Calculated properties

Task: estimate the r2SCAN result for copper metaborate CuB2O4.
Answer: mass per unit volume 4.01 g cm⁻³, energy relative to the most stable decomposition products -49 meV per atom and atomisation energy per atom 6.04 eV per atom
In the lab, it shows a density of 3.859 g/cm³ (298 K).